4H-SiC, V_{C}-V_{C} pair, 4H polytype, charge +1, spin 1/2, on the hexagonal site of C and the quasi-cubic site of C, about Cs symmetry, nucleus: Si with 3 C at 1.87 to 1.91 Å and 1 Si at 2.62 Å, with the most spin, mean of 2 alike | DD-PBE0 on HSE06 geometries | integrated spin magnetization in the atom's Voronoi volume 0.226 electrons
Si, point defect Mn_{Si}, charge -2, spin 5/2, about Td symmetry, nucleus: Si with 4 Si at 2.33 to 2.36 Å, 3.87 Å from the atom with the most spin, mean of 12 alike | PBEsol on HSE06 geometries | integrated spin magnetization in the atom's Voronoi volume 0.018 electrons
AlN, point defect Mg_{Al}, charge 0, spin 1/2, about C3v symmetry, nucleus: Al with 4 N at 1.84 to 1.91 Å, 3.78 Å from the atom with the most spin, mean of 6 alike | PBEsol on HSE06 geometries | integrated spin magnetization in the atom's Voronoi volume 0.000 electrons
zircon (ZrSiO4), point defect N_{O}, charge 0, spin 1/2, about Cs symmetry, nucleus: Si with 3 O at 1.62 Å and 1 N at 1.71 Å, 1.71 Å from the atom with the most spin | PBEsol on HSE06 geometries | integrated spin magnetization in the atom's Voronoi volume 0.013 electrons
anatase TiO2 [I41/amd], Cu on Ti's site, charge -2, spin 1/2, about C2v symmetry, nucleus: Ti with 6 O at 1.83 to 2.02 Å, 2.99 Å from the atom with the most spin, mean of 4 alike | PBEsol on HSE06 geometries | integrated spin magnetization in the atom's Voronoi volume -0.001 electrons
HfZrO4 [Pc], vacancy of Hf next to a vacancy of O, polar orthorhombic phase, Hf and Zr in alternate (001) planes, charge -3, spin 1/2, on the O site with 2 Hf and 1 Zr at a mean 2.11 Å, about C1 symmetry, nucleus: Hf with 6 O at 2.02 to 2.23 Å, 3.54 Å from the atom with the most spin | HSE06 hybrid DFT | integrated spin magnetization in the atom's Voronoi volume 0.199 electrons | l = 0 projected spin population in the atom's PAW sphere 0.003 electrons | PAW-sphere p spin population of the atom 0.006 electrons | atomic d spin population ρd (PAW sphere) 0.077 electrons
monoclinic HfO2 [P21/c], P on Hf's site, charge 0, spin 1/2, about C1 symmetry, nucleus: Hf with 7 O at 2.03 to 2.23 Å, 3.44 Å from the atom with the most spin | r2SCAN on HSE06 geometries (remark: this charge is never the stable one) | integrated spin magnetization in the atom's Voronoi volume 0.008 electrons
beta-Si3N4, V_{N}-Ti_{Si} pair, charge -2, spin 1/2, on the N site with 3 Si at a mean 1.74 Å, about Cs symmetry, nucleus: Si with 3 N at 1.78 to 1.81 Å, 2.57 Å from the atom with the most spin, mean of 2 alike | DD-PBE0 on HSE06 geometries | integrated spin magnetization in the atom's Voronoi volume 0.022 electrons